HSE06 run on chalcopyrite zinc tin arsenide finished: calculated minimum direct band gap = 0.698 eV [measured: band gap = 0.73 eV (chalcopyrite, 300 K)]
PET-OMAD-S (machine-learned potential) run on La2Se3 in R-3c finished: V/N = 32.8 Å³/atom